When a slab cut parallel to the (110) plane of LiCaCoH6 (about 9 Å thick, with Br for the outermost H) is calculated with GGA-PBEsol, the density of states N(E) averaged over approximately E_F ± 0.2 eV is 0.158 states/eV per atom.

When the (001) face of RhGa4 in P-421c (13.0 Å film) is calculated with OFR2, the density of states N(E) averaged over approximately E_F ± 0.2 eV is 0.295 states/eV per atom.

When an isolated sheet of TaMoSe4 in Pmma (1 layer) is calculated with rVV10, the density of states N(E) averaged over approximately E_F ± 0.2 eV is 0.627 states/eV per atom.

We ran HISS on the (0001) face of Co3Ga2Al2 in R-3m (12.8 Å film) and found that its density of states N(E) averaged over approximately E_F ± 0.2 eV is 0.558 states/eV per atom.

We ran r2SCAN-L on PdAl4Si in R-3m and found that its density of states N(E) averaged over approximately E_F ± 0.2 eV is 0.313 states/eV per atom.

When the (001) face of MoNiB2 in Pnma (13.4 Å film) is calculated with GGA-PBEsol, the density of states N(E) averaged over approximately E_F ± 0.2 eV is 0.323 states/eV per atom.

We ran r2SCAN+D3(BJ)-ATM+SOC on NbV6Mo2 in C2/m and found that its density of states N(E) averaged over approximately E_F ± 0.2 eV is 1.224 states/eV per atom.

When Mg6RhAg in I4/mmm is calculated with HSE, the density of states N(E) averaged over approximately E_F ± 0.2 eV is 0.283 states/eV per atom.

When the (100) face of CaPt3P in I4mm (4.0 Å film) is calculated with HSE, the density of states N(E) averaged over approximately E_F ± 0.2 eV is 0.296 states/eV per atom.

When RhCo in P4/mmm is calculated with PBEsol+SOC, the density of states N(E) averaged over approximately E_F ± 0.2 eV is 1.786 states/eV per atom, the largest local magnetic moment (spin contribution) is 1.654 Bohr magnetons and the maximum absolute site-resolved orbital moment m_orb is 0.092 Bohr magnetons.

We ran r²SCAN on a slab cut parallel to the (11-20) plane of ordered W0.5Mo0.5Ge (about 10 Å thick, with Si for the outermost Ge) and found that its density of states N(E) averaged over approximately E_F ± 0.2 eV is 0.506 states/eV per atom.

We ran HSE12 on the (100) face of Pd3Bi in Pmma (7.0 Å film) and found that its density of states N(E) averaged over approximately E_F ± 0.2 eV is 0.349 states/eV per atom.